Simulation summary

At the optPBE-vdW level, Ti6Al2C (P4/mmm) shows a computed band gap of 0.0 eV.
According to DFT-HSE06, rhombohedral CdCN2 (R-3m) has a computed band gap of 3.6 eV.